Calculated properties

gaseous SiH2Et2⁺, doublet, cation of: diethylsilane; ωB97X-D3(BJ); silicon–hydrogen distance (centre to ligand): 1.476 Å; shortest distance from the central silicon atom to a ligand carbon atom: 1.841 Å; center-to-ligand d_max(Si–C): 2.160 Å; angle subtended at Si by two C atoms: 103 degrees; smallest angle between Si–C and Si–H bonds at the same Si atom: 98 degrees; maximum C–Si–H valence angle: 118 degrees
gaseous SiHFI2⁺, doublet, cation of: fluorodiiodosilane; ωB97X-D3(BJ); R_Si–H: 1.461 Å; R_Si–F: 1.564 Å; silicon–iodine distance (centre to ligand): 2.423 Å; F-Si-H bond angle: 114 degrees; smallest angle between Si–F and Si–I bonds at the same Si atom: 112 degrees; maximum F–Si–I valence angle: 113 degrees